Computed values

compound  system  method  remark  result
antipolar o-HfO<sub>2</sub> (Pbca) with Ti substituted at 18.8% of the cation sites  zero stress, one Hf<sub>26</sub>Ti<sub>6</sub>O<sub>64</sub> special quasirandom structure (SQS)  r2SCAN+rVV10  -  volume per cation site 31.92 Å³
P42/nmc-phase Hf<sub>0.5</sub>Zr<sub>0.5</sub>O<sub>2</sub> whose cation sites are 3.12% Cd and whose O sites are 1.56% vacant, the vacancies compensating the dopant  zero stress, one Zr<sub>16</sub>Hf<sub>15</sub>CdO<sub>63</sub> special quasirandom structure (SQS)  r2SCAN+rVV10  -  volume per cation site 33.33 Å³
wurtzite AlN alloyed with Gd at 8.33% of the cation sites  stress-free, single Al<sub>44</sub>Gd<sub>4</sub>N<sub>48</sub> special quasirandom structure, lowest-barrier path found without constraints for polarization reversal in 48 formula units  r2SCAN+rVV10  4f levels left out  volume per cation site (at the transition state) 22.29 Å³; c/a ratio (at the transition state) 1.602; computed band gap (at the transition state) 3.78 eV
vacancy-compensated Lu-doped ZrO<sub>2</sub> (monoclinic, P21/c) with 6.25% Lu on cation sites and 1.56% vacancies on O sites  Zr<sub>30</sub>Lu<sub>2</sub>O<sub>63</sub> SQS supercell, one configuration, matched to the polar phase's (111) plane at +2% biaxial strain, own lowest-energy orientation  r2SCAN+rVV10  -  volume per cation site 34.17 Å³; mean in-plane stress (positive if tensile) -1.9 GPa